Calculated properties

Compound	Symmetry	System	Theory	Remark	Surface energy per unit area [J/m²]
Rb2Ba2Mg7Ga4F24	Fd-3m	(110) surface	r²SCAN	perhaps lowered by a distortion	0.7